| formula | symmetry | system | method | remark | ²⁹Si a_iso [MHz] | ²⁹Si anisotropic HFCC A_aniso (A∥ = A_iso + 2A_aniso) [MHz] |
|---|---|---|---|---|---|---|
| beta-silicon nitride | P63/m | H–P defect pair (H_i–P_Si), charge -1, spin 1/2, about C1 symmetry, nucleus: Si with 4 N at 1.74 to 1.75 Å, 3.0 Å from the atom with the most spin | r²SCAN on HSE06 geometries | this charge is never the stable one; the isotropic part lacks core polarization | -34.5 | -1.69 |
| Si (silicon) | - | B–Au defect pair (B_Si–Au_Si), charge 0, spin 1, about C1 symmetry, nucleus: Si with 4 Si at 2.35 to 2.36 Å, 6.82 Å from the atom with the most spin | DD-PBE0 on HSE06 geometries | the ground state is unsure; the isotropic part lacks core polarization | -10.8 | -2.31 |
| 4H-silicon carbide | - | interstitial Ta atom (Ta_i), 4H polytype, charge 0, spin 1/2, about C3v symmetry, nucleus: Si with 4 C at 1.86 to 2.00 Å and 1 Ta at 2.47 Å, 2.47 Å from the atom with the most spin, mean of 3 alike | DD-PBE0 on HSE06 geometries | the isotropic part lacks core polarization | 5.93 | -1.49 |
| quartz (silica) | P3221 | H–vacancy defect pair (H_i–V_Si), charge +1, spin 1, about C1 symmetry, nucleus: Si with 4 O at 1.58 to 1.69 Å, 3.9 Å from the atom with the most spin | r²SCAN on HSE06 geometries | the isotropic part lacks core polarization | -0.05 | -0.31 |